DFT results

Task: estimate the DFT (r2SCAN) result for the 99Ru Mössbauer spectrum of Lu3Ru (space group Pnma).
Answer: δ(Ru) relative to metallic Ru 0.29 mm/s, quadrupole coupling eQV_zz at the Ru site 0.39 mm/s, zz component of the Ru electric-field-gradient tensor in its principal axis system 5.00 ×10²¹ V/m² and Ru quadrupolar asymmetry parameter ηQ 0.00

Q: What does DFT (r2SCAN) give for recoil-free γ-ray resonance absorption by ruthenium-99 in HfZrRu (space group No. 107)?
A: The δ(Ru) relative to metallic Ru is -0.07 mm/s, the quadrupole coupling eQV_zz at the Ru site is -0.01 mm/s, the zz component of the Ru electric-field-gradient tensor in its principal axis system is -0.167 ×10²¹ V/m² and the Ru quadrupolar asymmetry parameter ηQ is 0.00.

Q: What does r2SCAN+rVV10 give for the 99Ru Mössbauer spectrum of RuBi4I2 (space group I4/m)?
A: The δ(Ru) relative to metallic Ru is -0.56 mm/s, the quadrupole coupling eQV_zz at the Ru site is -0.23 mm/s, the zz component of the Ru electric-field-gradient tensor in its principal axis system is -2.97 ×10²¹ V/m² and the Ru quadrupolar asymmetry parameter ηQ is 0.00.

Task: estimate the DFT (r2SCAN) result for recoil-free γ-ray resonance absorption by ruthenium-99 in Y4MgRu2Zn (space group No. 166).
Answer: δ(Ru) relative to metallic Ru 0.01 mm/s, quadrupole coupling eQV_zz at the Ru site -0.04 mm/s, zz component of the Ru electric-field-gradient tensor in its principal axis system -0.56 ×10²¹ V/m² and Ru quadrupolar asymmetry parameter ηQ 0.00

Q: What does DFT (r2SCAN) give for recoil-free γ-ray resonance absorption by ruthenium-99 in La6RuZn2 (space group No. 38)?
A: The δ(Ru) relative to metallic Ru is 0.13 mm/s, the quadrupole coupling eQV_zz at the Ru site is -0.74 mm/s, the zz component of the Ru electric-field-gradient tensor in its principal axis system is -9.54 ×10²¹ V/m² and the Ru quadrupolar asymmetry parameter ηQ is 0.66.

Q: What does DFT (r2SCAN) give for recoil-free γ-ray resonance absorption by ruthenium-99 in Y3RuRh (space group No. 14)?
A: The δ(Ru) relative to metallic Ru is 0.09 mm/s, the quadrupole coupling eQV_zz at the Ru site is 0.57 mm/s, the zz component of the Ru electric-field-gradient tensor in its principal axis system is 7.36 ×10²¹ V/m² and the Ru quadrupolar asymmetry parameter ηQ is 0.78.

Task: estimate the DFT (r2SCAN) result for recoil-free γ-ray resonance absorption by ruthenium-99 in GdRuCu (space group No. 74).
Answer: δ(Ru) relative to metallic Ru 0.04 mm/s, quadrupole coupling eQV_zz at the Ru site -0.35 mm/s, zz component of the Ru electric-field-gradient tensor in its principal axis system -4.55 ×10²¹ V/m² and Ru quadrupolar asymmetry parameter ηQ 0.02

Q: What does DFT (r2SCAN) give for recoil-free γ-ray resonance absorption by ruthenium-99 in SrVRuAs2 (space group No. 119)?
A: The δ(Ru) relative to metallic Ru is -0.45 mm/s, the quadrupole coupling eQV_zz at the Ru site is 0.31 mm/s, the zz component of the Ru electric-field-gradient tensor in its principal axis system is 4.00 ×10²¹ V/m² and the Ru quadrupolar asymmetry parameter ηQ is 0.34.

Task: estimate the DFT (r2SCAN) result for recoil-free γ-ray resonance absorption by ruthenium-99 in ScTaRuRh (space group No. 216).
Answer: δ(Ru) relative to metallic Ru 0.02 mm/s and quadrupole coupling eQV_zz at the Ru site 0.00 mm/s

Task: estimate the DFT (r2SCAN) result for recoil-free γ-ray resonance absorption by ruthenium-99 in La4RuRh2 (space group No. 12).
Answer: δ(Ru) relative to metallic Ru 0.00 mm/s, quadrupole coupling eQV_zz at the Ru site -0.52 mm/s, zz component of the Ru electric-field-gradient tensor in its principal axis system -6.67 ×10²¹ V/m² and Ru quadrupolar asymmetry parameter ηQ 0.90

Q: What does r2SCAN+rVV10 give for recoil-free γ-ray resonance absorption by ruthenium-99 in Rb2LiRuBr6 (space group No. 12)?
A: The δ(Ru) relative to metallic Ru is -0.70 mm/s, the quadrupole coupling eQV_zz at the Ru site is 1.33 mm/s, the zz component of the Ru electric-field-gradient tensor in its principal axis system is 17.2 ×10²¹ V/m² and the Ru quadrupolar asymmetry parameter ηQ is 0.36.

Q: What does DFT (r2SCAN) give for recoil-free γ-ray resonance absorption by ruthenium-99 in Cr2RuIr5 (space group No. 38)?
A: The δ(Ru) relative to metallic Ru is -0.08 mm/s, the quadrupole coupling eQV_zz at the Ru site is 0.14 mm/s, the zz component of the Ru electric-field-gradient tensor in its principal axis system is 1.79 ×10²¹ V/m² and the Ru quadrupolar asymmetry parameter ηQ is 0.99.

Task: estimate the DFT (r2SCAN) result for recoil-free γ-ray resonance absorption by ruthenium-99 in TaV2Ru (space group No. 216).
Answer: δ(Ru) relative to metallic Ru 0.19 mm/s and quadrupole coupling eQV_zz at the Ru site 0.00 mm/s

Task: estimate the DFT (r2SCAN) result for recoil-free γ-ray resonance absorption by ruthenium-99 in VRuPt2 (space group No. 123).
Answer: δ(Ru) relative to metallic Ru -0.23 mm/s, quadrupole coupling eQV_zz at the Ru site -0.21 mm/s, zz component of the Ru electric-field-gradient tensor in its principal axis system -2.77 ×10²¹ V/m² and Ru quadrupolar asymmetry parameter ηQ 0.00

Q: What does r2SCAN+rVV10 give for recoil-free γ-ray resonance absorption by ruthenium-99 in C8H7IO2Ru (space group No. 2)?
A: The δ(Ru) relative to metallic Ru is -0.25 mm/s, the quadrupole coupling eQV_zz at the Ru site is 0.82 mm/s, the zz component of the Ru electric-field-gradient tensor in its principal axis system is 10.6 ×10²¹ V/m² and the Ru quadrupolar asymmetry parameter ηQ is 0.66.

Task: estimate the DFT (r2SCAN) result for recoil-free γ-ray resonance absorption by ruthenium-99 in Nb3V8Ru (space group No. 160).
Answer: δ(Ru) relative to metallic Ru -0.06 mm/s, quadrupole coupling eQV_zz at the Ru site -0.09 mm/s, zz component of the Ru electric-field-gradient tensor in its principal axis system -1.21 ×10²¹ V/m² and Ru quadrupolar asymmetry parameter ηQ 0.00

Task: estimate the DFT (r2SCAN) result for the 99Ru Mössbauer spectrum of La2RuRh3Ge4 (space group P-4m2).
Answer: δ(Ru) relative to metallic Ru -0.46 mm/s

Task: estimate the DFT (r2SCAN) result for recoil-free γ-ray resonance absorption by ruthenium-99 in skutterudite PrRu4Sb12.
Answer: δ(Ru) relative to metallic Ru -0.50 mm/s, quadrupole coupling eQV_zz at the Ru site 0.44 mm/s, zz component of the Ru electric-field-gradient tensor in its principal axis system 5.73 ×10²¹ V/m² and Ru quadrupolar asymmetry parameter ηQ 0.00

Q: What does DFT (r2SCAN) give for recoil-free γ-ray resonance absorption by ruthenium-99 in Nd4MgRu (space group No. 216)?
A: The δ(Ru) relative to metallic Ru is 0.19 mm/s, the quadrupole coupling eQV_zz at the Ru site is 0.52 mm/s, the zz component of the Ru electric-field-gradient tensor in its principal axis system is 6.72 ×10²¹ V/m² and the Ru quadrupolar asymmetry parameter ηQ is 0.00.

Task: estimate the DFT (r2SCAN) result for recoil-free γ-ray resonance absorption by ruthenium-99 in Ba2Ru4Ge3As (space group No. 38).
Answer: δ(Ru) relative to metallic Ru -0.52 mm/s, quadrupole coupling eQV_zz at the Ru site 0.43 mm/s, zz component of the Ru electric-field-gradient tensor in its principal axis system 5.56 ×10²¹ V/m² and Ru quadrupolar asymmetry parameter ηQ 0.02

Task: estimate the DFT (r2SCAN) result for recoil-free γ-ray resonance absorption by ruthenium-99 in YRu2IrB (space group No. 123).
Answer: δ(Ru) relative to metallic Ru -0.31 mm/s, quadrupole coupling eQV_zz at the Ru site -0.67 mm/s, zz component of the Ru electric-field-gradient tensor in its principal axis system -8.63 ×10²¹ V/m² and Ru quadrupolar asymmetry parameter ηQ 0.10

Task: estimate the DFT (r2SCAN) result for recoil-free γ-ray resonance absorption by ruthenium-99 in CrCoRuSi (space group No. 216).
Answer: δ(Ru) relative to metallic Ru -0.14 mm/s and quadrupole coupling eQV_zz at the Ru site 0.00 mm/s

Q: What does DFT (r2SCAN) give for recoil-free γ-ray resonance absorption by ruthenium-99 in Sc7Ru2Se2 (space group No. 44)?
A: The δ(Ru) relative to metallic Ru is 0.27 mm/s, the quadrupole coupling eQV_zz at the Ru site is -0.97 mm/s, the zz component of the Ru electric-field-gradient tensor in its principal axis system is -12.5 ×10²¹ V/m² and the Ru quadrupolar asymmetry parameter ηQ is 0.50.

Task: estimate the DFT (r2SCAN) result for the 99Ru Mössbauer spectrum of Zr6RuRh5 (space group Cmmm).
Answer: δ(Ru) relative to metallic Ru 0.01 mm/s, quadrupole coupling eQV_zz at the Ru site -0.08 mm/s, zz component of the Ru electric-field-gradient tensor in its principal axis system -1.10 ×10²¹ V/m² and Ru quadrupolar asymmetry parameter ηQ 0.07